DFT results

[r2SCAN meta-GGA] amorphous In-Ga oxide (In:Ga = 3:1), In atom (bonded to 6 O; 3.31 Å from the defect) at interstitial H (charge -1; as a hydroxyl; nearest metals In at 2.5 Å, In at 2.5 Å, In at 2.8 Å, In at 3.0 Å and In at 3.3 Å) (remark: not checked against measurements; a learned potential made the glass; it may ionize in a larger cell; metals trap two of the electrons, and in HSE06 such forms are almost never as stable as charge +1; includes a lasting rearrangement of the glass; without the cell's charged background, about 0.2 eV higher per unit of positive charge; with the core hole its sign may differ): initial-state In 1s core-level binding energy shift relative to the In average in the defect-free film = 0.08 eV, initial-state chemical shift of the In 1s XPS binding energy from the same atom's defect-free value = 0.00 eV